DFT results

[r2SCAN meta-GGA] Sr3Cu2Zn2As4 in P-3m1, #164: strontium phonon band centre = 116 cm-1, copper phonon band centre = 136 cm-1, zinc phonon band centre = 128 cm-1, arsenic phonon band centre = 153 cm-1